Computed values

Q: What does r2SCAN-L give for Cu substituting for B in zinc-blende BP (space group F-43m) (1 in 27) (remark: doubtful: it includes the strain energy of another functional's geometry)?
A: The ΔE_sub is 3.14 eV.

Task: estimate the HSE06 result for a bismuth-on-antimony substitution (BiSb) in AgSrBaSb (space group F-43m) (1 out of 8).
Answer: ΔE_sub 0.23 eV

Q: What does r2SCAN give for a silicon-on-aluminum substitution (SiAl) in B2 AlCo (1 out of 16)?
A: The ΔE_sub is 0.21 eV.

Task: estimate the LDA result for Se substituting for P in Zn3PBrI2 (space group Pm) (1 in 4).
Answer: ΔE_sub 0.67 eV

Task: estimate the PET-OMat-S (machine-learned potential) result for Pt substituting for Ni in CuAl2-type Ta2Ni (space group I4/mcm) (1 in 8).
Answer: ΔE_sub -0.58 eV

Task: estimate the rSCAN result for a bismuth-on-germanium substitution (BiGe) in a sheet of Ge2AlTaO6 (1 out of 6) (remark: doubtful: it includes the strain energy of another functional's geometry).
Answer: ΔE_sub 2.08 eV

Task: estimate the HSE06+D3(BJ) result for a gold-on-titanium substitution (AuTi) in 1T-TiSe2 (space group P-3m1) (1 out of 9).
Answer: ΔE_sub 5.13 eV

Task: estimate the PET-OMat-S (machine-learned potential) result for a lead-on-arsenic substitution (PbAs) in GaRh2BaAs (space group I4mm) (1 out of 5).
Answer: ΔE_sub 1.50 eV

Task: estimate the AM05 result for a cobalt-on-silver substitution (CoAg) in Ag2KRbTe2 (space group P-3m1) (1 out of 8) (remark: doubtful: it includes the strain energy of another functional's geometry).
Answer: ΔE_sub 2.25 eV

Task: estimate the TM result for a hafnium-on-titanium substitution (HfTi) in SnCuRhTi (space group F-43m) (1 out of 8) (remark: doubtful: it includes the strain energy of another functional's geometry).
Answer: ΔE_sub -0.15 eV

Q: What does r2SCAN give for Ge substituting for B in Li2B2S5 (space group Cmcm) (1 in 8)?
A: The ΔE_sub is 1.84 eV.

Q: What does r2SCAN+rVV10 give for a gold-on-cobalt substitution (AuCo) (site 3 of 3) in Al2CoRu (space group P4mm) (1 out of 12)?
A: The ΔE_sub is 0.21 eV.